Simulation summary

Calculations on Sc3GaN4 (scandium gallium nitride) [R-3m, no. 166] (-3.6% biaxial strain in the (0001) plane) with PBEsol yield a cell parameter a of 3.024 angstrom, a c lattice constant of 30.78 angstrom, a crystallographic density D_x of 5.326 g/cc, a nearest-neighbor distance averaged over all atoms of 2.157 angstrom, a smallest first-neighbour distance of scandium of 2.175 angstrom and a d_max from Sc to its first coordination shell of 2.190 angstrom. With PBE, we obtain for SnSi3Ge4 [P-4m2, no. 115] a cell parameter a of 4.061 angstrom, a c lattice constant of 11.51 angstrom, a crystallographic density D_x of 4.317 g/cc, a nearest-neighbor distance averaged over all atoms of 2.467 angstrom, a smallest first-neighbour distance of germanium of 2.440 angstrom and a d_max from Ge to its first coordination shell of 2.619 angstrom.